scalar-relativistic r2SCAN predicts that the argon–iodine neutral-atom pair in isolation (sign convention: + for a positive I end, state: lowest found) has a dipole moment at a separation of 0.25 Å of 2.14 D, a dipole moment at a separation of 0.3 Å of 1.06 D, a dipole moment at a separation of 0.35 Å of 1.89 D, a dipole moment at a separation of 0.4 Å of -4.02 D, a dipole moment at a separation of 0.45 Å of -4.23 D and a dipole moment at a separation of 0.5 Å of -4.32 D.